Calculated properties

crystal & symmetry & method & valley splitting energy at the top of the valence band with the r2SCAN meta-GGA [meV] \\
\hline
PbTeI6 & R3 & r2SCAN with spin-orbit coupling & 132 \\
cubic potassium hexabromoplatinate(IV) & - & r2SCAN with spin-orbit coupling & 0.000 \\
rhombohedral BiTl₃Se₃ & R3m & r2SCAN with spin-orbit coupling & 0.000 \\
rock-salt calcium telluride & - & r2SCAN with spin-orbit coupling & 0.000 \\